{"compound": "hydroxylated wurtzite ZnO(0001) (5.6 bridging OH/nm²)", "system": "surface Zn atom (bonded to 4 O; 1.3 Å below the adsorbate-free surface's top heavy atom; one of 3 alike) beside the adsorbed product of the step O-H* + InEt3 → O-InEt2* + C2H6, adsorbed at a surface density of 0.92 × 10¹⁴ per cm²", "method": "r2SCAN on r2SCAN+rVV10 geometries", "remark": "the slab has an unscreened polarization field; the product may have lower forms", "Q_Bader of Zn (ground state) [e]": 1.29, "final-state partial charge on Zn from Bader analysis, including the charge of the core hole [e]": 1.85, "difference between the highest and lowest initial-state Zn 2p3/2 shifts of like atoms [eV]": 0.29}